Task: estimate the SevenNet-l3i5 (machine-learned potential) result for orthorhombic FeCuSi in Cmcm, orthorhombic.
Answer: B0 116 GPa

Task: estimate the PET-OMat-S (machine-learned potential) result for tetragonal Ba2VInAl2S8 in P-42m, tetragonal.
Answer: B0 29 GPa